Calculated properties

At the r2SCAN+rVV10 level, LiTl(110) (Pm-3m)/InP(110) (F-43m) (remark: this method failed a lab check: work of separation) shows a W_sep of 1.03 J/m². According to r2SCAN+rVV10, BeO(11-20) (P6₃mc)/BAs(110) (F-43m) has a W_sep of 0.25 J/m², a shortest nearest-neighbour distance across the interface of 1.55 Å and an interfacial dipole of -1.28 eV. At the r2SCAN+rVV10 with HSE06 band edges level, YCuS₂(100) (Pnma)/KCl(100) (Fm-3m) shows a VBO (film relative to the substrate) of 2.45 eV and a CBO (film relative to the substrate) of -1.49 eV. At the r2SCAN+rVV10 level, Ag₂F(01-11) (P-3m1)/V₂O₅(001) (P2₁/m) (remark: this method failed a lab check: work of separation) shows a W_sep of 0.69 J/m². According to r2SCAN+rVV10, RuAl(110) (Pm-3m)/Fe₂B(101) (I4/mcm) has a W_sep of 4.42 J/m², a shortest nearest-neighbour distance across the interface of 2.13 Å and a contact potential difference Φ(film) − Φ(substrate) of 0.63 eV. At the r2SCAN+rVV10 with HSE06 band edges level, TiN(001) on top of LaPO₄(001) shows an n-SBH of 2.07 eV. According to r2SCAN+rVV10, C2/m NbSb2(20-1) on P-1 HfZrO4(001) [baddeleyite (001)] (remark: this method failed a lab check: work of separation) has a W_sep of 0.97 J/m². According to r2SCAN+rVV10 with HSE06 band edges, Ir(111) on top of Y₂Si₂O₇(110) has an n-SBH of 3.03 eV.